First-principles data

## Zr$_2$TiS$_6$ in P$\bar{3}$m1, neutral zirconium monovacancy ($\mathrm{V_{Zr}}$), cell size N$_{atoms}$ = 36
B3PW91 results
remark: doubtful
net spin moment of the cell: 0.500 μB
largest spin moment on one atom: 0.077 μB

## Zn2AlGa3Se8 in R-3m
MACE-MPA-0+D3(BJ) (machine-learned potential) results
energy of formation: -0.62 eV/atom

## Ta$_4$Rh(110) in I4/m, film thickness 5.0 Å
DFT-LDA results
work function: 3.71 eV

## Mg2CdZn3O6 in Pm, neutral Mg vacancy (site 1 of 2), 24-atom cell, from the pure elements
r2SCAN meta-GGA results
defect formation energy: 8.75 eV

## Rh$_2$ZnGe in Fm$\bar{3}$m
r2SCAN meta-GGA results
density of states within about 0.2 eV of the Fermi level: 0.469 states/eV per atom
mean Fermi velocity: 4.244 10⁵ m/s

## Au$_8$Cu in I4/mmm, neutral copper on the gold site ($\mathrm{Cu_{Au}}$) (next to 10 Au and 2 Cu), 27-atom supercell, Cu-rich conditions
DFT (PBEsol) results
defect formation energy: 0.00 eV

## Pt2CuAl2 in P4/mbm, neutral Cu vacancy, 30-atom cell, from the pure elements
r2SCAN meta-GGA results
defect formation energy: 0.26 eV

## MgCdZn$_2$Se$_4$ in I$\bar{4}$2m, substitutional bromine on the selenium site ($\mathrm{Br_{Se}}$), 1 in every 16 substituted
r2SCAN+D4 results
substitution energy: 1.33 eV

## InGaAl2B2As6 in Pm, monoclinic
PET-OMat-S (machine-learned potential) results
volume: 20.9 Å³/atom

## ordered Sn$_{0.4}$Ge$_{0.6}$ in I4$_1$, neutral tin monovacancy ($\mathrm{V_{Sn}}$), 30-atom supercell, Sn-rich conditions
PET-MAD-S 1.6 (machine-learned potential) results
defect formation energy: 2.07 eV

## Cu$_3$Sn(10$\bar{1}$0) in P6$_3$/mmc, film thickness 9.5 Å
HISS results
remark: doubtful: it includes the strain energy of another functional's geometry
surface energy: 1.05 J/m2

## TaRuB in Pmma, substitutional hafnium on the tantalum site ($\mathrm{Hf_{Ta}}$) (11-fold site), 1 in every 12 substituted
DFT (PBEsol) results
remark: doubtful: the cells may differ in a second way, such as a distortion that only some of them made, so their differences needn't come from the stated change
density of states within about 0.4 eV of the Fermi level: 0.462 states/eV per atom